DFT results

* amorphous InGaZnO4 of low density (4.75 g/cm³), O atom (neighbours Ga at 1.82 Å (which has 4 O), Zn at 1.95 Å (4 O), In at 2.02 Å (6 O), In at 2.61 Å (6 O); 3.82 Å from the defect) at an O vacancy (charge +2; the missing O was bonded to 1 In, 1 Ga and 1 Zn; nearest metals Zn at 2.3 Å, In at 3.3 Å, Ga at 3.3 Å and In at 3.6 Å): r²SCAN with a full core hole (remark: such values missed their lab check; a learned potential made the glass) shift of the onset of the O K-edge absorption (relative to the same atom without the defect) 0.23 eV, shift of the centroid of the O K-edge absorption (relative to the same atom without the defect) 0.11 eV
* hydroxylated monoclinic HfO2(-111), with 2.3 terminal OH and 2.3 bridging OH per nm², band of the O-H stretch of hydrogen-bonded OH bonded to two Hf (3 modes per cell) at the reacting site before the step O-H* + TaCl5 → O-TaCl4* + HCl, 1.3 nm² cell: rev-vdW-DF2 (remark: such values missed their lab check in r2SCAN+rVV10) harmonic wavenumber (intensity-weighted mean) 2946 cm-1
* interstitial H near the interfaces of ZrO2 over SiO2 on Si(001), 0.7 Å into amorphous SiO2 from interface 2 = first SiO2/ZrO2 boundary, +1 state bonded to 1 O, -1 state bonded to 1 Si: HSE06 (remark: one site in one model) net spin moment (charge state +1) 0.00 μB, length of the H atom's shortest bond, to O (charge state +1) 0.961 Å, intrinsic atomic orbital (IAO) charge of the H atom (charge state +1) 0.43 e
* pristine copper (111) substrate, surface Cu atom (bonded to 9 Cu, and to Hf of the adsorbate; level with the adsorbate-free surface's top heavy atom; one of 2 alike) beside intact adsorbed Hf(OtBu)4, adsorbed at a surface density of 0.67 × 10¹⁴ per cm²: PBEsol ΔSCF on r²SCAN+rVV10 geometries (remark: its lab check passed, but had no case like this) core-level Cu 2p3/2 binding energy (from the Fermi level, calibrated to one measured line) 932.76 eV, core-level Cu 2p3/2 binding-energy shift (relative to the substrate's own line) -0.05 eV
* hydroxylated anatase TiO2(001), with 4.7 terminal OH per nm², C atom (bonded to 3 H and C) of intact adsorbed BuPO3H2, coverage 0.78 per nm²: r²SCAN+rVV10 (remark: the real surface's full reconstruction is left out) bond length C-H 1.09 Å, bond length C-C 1.52 Å, height above the adsorbate-free surface's top heavy atom 2.8 Å
* outward Cl diffusion at the Si-terminated (112) surface of tetragonal MoSi2, 1.2 Cl/nm², most stable site at 2.15–4.3 Å depth → most stable site at depth ≤ 2.15 Å: r²SCAN+rVV10 on rescaled rev-vdW-DF2 geometries (remark: not checked against measurements; metastable, as a structure with a displaced host atom lies over 1 eV lower; the saddle leads to a state with a displaced host atom; not the effective barrier, as the route passes a lower minimum that would trap the atom) energy of the saddle point relative to the starting site (without zero-point energy) 0.33 eV
* Ga on Si's site near the interface of Si3N4 on the polar faces of Al0.25Ga0.75N, 1.9 Å into the amorphous Si3N4 from interface 1, the metal face, (0001), of Al0.25Ga0.75N against Si3N4, at a site bonded to 4 N: TASK (remark: one site in one model; shallow levels aren't counted; includes a wider rearrangement of the stack; the defect moves or rebonds away from this site) stable charge with the Fermi level at the VBM of Al0.25Ga0.75N 1 e, stable charge with the Fermi level at the CBM of Al0.25Ga0.75N -1 e
* O interstitial in amorphous In-Ga-Zn-O (In:Ga:Zn = 2:1:2): DD-PBE0 (remark: a learned potential made the glass; not checked against measurements; it may sooner change its charge at most sites; a lower hop is often missed) standard deviation over sites of the lowest single-hop barrier (charge 0, the O-O bond passes to another pair of O) 0.19 eV
* bare Ni(111), ordered monolayer of the thiol C6H6S (R-SH → RS* + ½ H2, R = phenyl), 3.85 molecules per nm², 2 per cell: BEEF-vdW on rev-vdW-DF2 geometries (remark: not checked against measurements) work function of the uncoated surface 5.28 eV
* the reaction Me-amd* + CH3CH2OH* → HMe-amd* + CH3CH2O* on Co(0001), HMe-amd: N,N'-dimethylacetamidine, Me-amd: N,N'-dimethylacetamidinate: harmonic transition-state theory on optB88-vdW//rev-vdW-DF2 (remark: the same calculation in rev-vdW-DF2 missed its lab check on barriers) log10 of the forward rate constant in s⁻¹ (200 °C, per site at unit coverages) 11.9, log10 of the forward rate constant in s⁻¹ (300 °C, per site at unit coverages) 11.8, log10 of the forward rate constant in s⁻¹ (400 °C, per site at unit coverages) 11.7, log10 of the backward rate constant in s⁻¹ (300 °C, per site at unit coverages) 10.4
* hydroxyl-terminated beta-Ga2O3 (010) surface carrying 5.8 OH/nm² at terminal sites and 5.8 OH/nm² at bridging sites, surface O atom (bonded to 2 Ga, and to Ga of the adsorbate; 1.8 Å below the adsorbate-free surface's top heavy atom) beside the adsorbed product of the step O-GaMe2* + O3 → O-GaMe(OOOMe)* (earlier: GaMe3 binds at O-H and loses Me as CH4), adsorbed at a surface density of 0.73 × 10¹⁴ per cm²: PBEsol ΔSCF on r²SCAN+rVV10 geometries (remark: its lab check passed, but had no case like this; the product may have lower forms) core-level O 1s binding energy (from the vacuum level of the adsorbate-free surface, calibrated to one measured line) 536.21 eV, core-level O 1s binding-energy shift (relative to the substrate's own line) 0.44 eV
* baddeleyite (zirconium dioxide), H-for-O substitution (HO), O_3c site, defect charge -1, scattering by carriers omitted, directional average: HSE06 (partly with r²SCAN force constants) + T-matrix and Boltzmann transport (remark: the same calculation in r2SCAN missed its lab check on dopants that give free carriers; the defect's scattering is probably a little low; the change in the bonds probably reaches beyond the atoms calculated; the host's anharmonic force constants fit less well than usual) threshold defect concentration (lowering the lattice thermal conductivity at 300 K by 10%) 6.4e+19 cm⁻³